Simulation summary

clean (110) facet of InAs, etch step CHF3(g) → CHF2 (on 1 As) + F (on 1 In) (CHF3 breaking its C-F bond), 1.57 nm² cell by r2SCAN+rVV10 -> F-C distance at the transition state (a bond that the reaction breaks) 1.95 Å, lower bound on the transition state's imaginary frequency 550 cm-1